Computed values

Calculations on cubic BaF2(1 1 1) surface (18.0 Å film) with PET-MAD-S 1.6 (machine-learned potential) yield a surface energy of 0.37 J/m2. In the lab, the (111) surface of BaF2 (Fm-3m) shows a surface energy of 0.28 J/m² ((111) face, cleavage).
Calculations on Nb2WMo(0 1 0) surface in Cmm2 (9.2 Å film) with PET-OMAD-S (machine-learned potential) yield a surface energy of 2.68 J/m2.